Computed values

Ta2NiTe6 in C2/m by r2SCAN+rVV10 → (ρλ)_max (worst transport axis) 351 ×10⁻¹⁶ Ω m²
SrPd9Sb2 in I41/amd by r2SCAN → (ρλ)_max (worst transport axis) 32.4 ×10⁻¹⁶ Ω m²
Y2NiIr2 in C2/c by r2SCAN → (ρλ)_max (worst transport axis) 24.1 ×10⁻¹⁶ Ω m²
Pd3Ag in Pmm2 by r2SCAN → (ρλ)_max (worst transport axis) 13.2 ×10⁻¹⁶ Ω m², degree of transport spin polarisation 7 %
LaAu5 in P6/mmm by r2SCAN → (ρλ)_max (worst transport axis) 25.2 ×10⁻¹⁶ Ω m²
BaCaN in R3m by r2SCAN+rVV10 → (ρλ)_max (worst transport axis) 202 ×10⁻¹⁶ Ω m²
Y2AgSb4 in P-4m2 by r2SCAN+rVV10 → (ρλ)_max (worst transport axis) 40.8 ×10⁻¹⁶ Ω m²
YPt8P2 in C2/m by r2SCAN → (ρλ)_max (worst transport axis) 23.0 ×10⁻¹⁶ Ω m²
Mg4Sb2N in I4/mmm by r2SCAN → (ρλ)_max (worst transport axis) 29.9 ×10⁻¹⁶ Ω m²
TlAg2MnBr6 in R3 by r2SCAN+U+rVV10 → (ρλ)_max (worst transport axis) 90.2 ×10⁻¹⁶ Ω m²
La2Ni4CuAs3 in P-4m2 by r2SCAN → (ρλ)_max (worst transport axis) 57.6 ×10⁻¹⁶ Ω m²
Zr3NiIrPtAl3 in P-6 by r2SCAN → (ρλ)_max (worst transport axis) 149 ×10⁻¹⁶ Ω m²
rutile CrO2 in P42/mnm by r2SCAN+U → (ρλ)_max (worst transport axis) 48.2 ×10⁻¹⁶ Ω m², degree of transport spin polarisation 100 %
SrSc2Pt3 in P4/mmm by r2SCAN → (ρλ)_max (worst transport axis) 13.7 ×10⁻¹⁶ Ω m²
ScTiAu4Ga2 in P4/mmm by r2SCAN → (ρλ)_max (worst transport axis) 16.2 ×10⁻¹⁶ Ω m²
Ca2LaPtO6 in P21/c by r2SCAN → (ρλ)_max (worst transport axis) 191 ×10⁻¹⁶ Ω m², degree of transport spin polarisation -100 %
La2YSn7 in Cmmm by r2SCAN → (ρλ)_max (worst transport axis) 72.1 ×10⁻¹⁶ Ω m²
SrPdAuAl2 in P4/nmm by r2SCAN → (ρλ)_max (worst transport axis) 20.4 ×10⁻¹⁶ Ω m²
Ta3As in I-4 by r2SCAN → (ρλ)_max (worst transport axis) 39.5 ×10⁻¹⁶ Ω m²
CaCoGa3 in C2/m by r2SCAN → (ρλ)_max (worst transport axis) 37.7 ×10⁻¹⁶ Ω m², degree of transport spin polarisation 77 %
TiPtIn2 in Cmcm by r2SCAN → (ρλ)_max (worst transport axis) 50.8 ×10⁻¹⁶ Ω m²
Ca2LaNi4Al2 in C2/m by r2SCAN → (ρλ)_max (worst transport axis) 25.6 ×10⁻¹⁶ Ω m²
CaIrZn2 in Cmcm by r2SCAN → (ρλ)_max (worst transport axis) 20.5 ×10⁻¹⁶ Ω m²
YScPdPt in Amm2 by r2SCAN → (ρλ)_max (worst transport axis) 23.3 ×10⁻¹⁶ Ω m²